formula  system  method  remark  C_Q(⁶⁷Zn) [MHz]
a-InGaZnO4 (cooling rate 3 K/ps)  Zn atom (bonded to 4 O; 3.99 Å from the defect) at interstitial H (charge -1; as a hydroxyl; nearest metals Zn at 2.3 Å, Zn at 2.5 Å, In at 2.6 Å, In at 2.6 Å and Ga at 3.0 Å)  HSE06 on r2SCAN geometries  such values missed their lab check; a learned potential made the glass; it may ionize in a larger cell; metals trap two of the electrons, and in HSE06 such forms are almost never as stable as charge +1  -25.3